Within SOGGA11, Rh4TiHf3As4 (space group P-43m, #215) is found to have a formation energy per atom of -1.2 eV atom⁻¹. Within GLLB-SC, ZnMg2O3 (space group Immm, #71) (+2.4% shear deformation between [010] and [100]) is found to have a computed E_g (direct) of 5.809 eV. CuAuYSi2 (space group I-4m2, #119) was studied in HSE06 hybrid DFT, where its elastic stiffness constant C33 equals 228.9 GPa, its elastic stiffness constant C44 equals 88.28 GPa, its Poisson's ratio ν_H in the Hill approximation equals 0.255, its speed of sound (longitudinal, polycrystalline) equals 5.269 km s⁻¹, its isotropic aggregate V_S equals 3.023 km s⁻¹ and its elastic-constant Debye temperature T_D equals 388.8 K. Within DFT (PBEsol), GdTeSe2O (space group P4/nmm, #129) (remark: without LO-TO splitting) is found to have a highest Γ-point phonon frequency of 442 cm⁻¹. Within PET-OMAD-S (machine-learned potential), Sn3CuLa (space group I4mm, #107) (remark: doubtful: it relaxed to a cell whose proportions differ from the given one's by over 8%) is found to have a formation energy per atom of -0.4 eV atom⁻¹. TiNbSi (space group P-62m, #189) was studied in rev-vdW-DF2, where its volume equals 16 Å³/atom. Within DFT (PBEsol), Mg5SeTe4 (space group I-4m2) (-3% biaxial strain in the (001) plane) is found to have a low-frequency dielectric constant of 8. NiPt3Al8 (space group Pm-3m) was studied in SevenNet-0 (machine-learned potential), where its volume equals 17 Å³/atom. Within r2SCAN meta-GGA, Mg2CdOTe2 (space group C222, #21) is found to have a wavenumber of the lowest-lying optical phonon at the Brillouin zone centre (negative if imaginary) of -32.19 cm⁻¹. Within PET-MAD-S 1.6 (machine-learned potential), Cd3Mg2S5 (space group R-3m, #166) is found to have a volume of 19 Å³/atom. Mo2NbSe2Te4 (space group P3m1, #156) (at 1.5 GPa) was studied in HSE06 hybrid DFT, where its electronic density of states near the Fermi level (within about 0.2 eV) equals 0.351 states/eV per atom. GaTi3C (space group Cmcm, #63) (uniaxial strain ε = -2.4% along [001]) was studied in r2SCAN meta-GGA, where its longest center-to-vertex distance in the Ti coordination polyhedron equals 2.112 angstrom and its average strain perpendicular to the loading direction equals 0.587 %.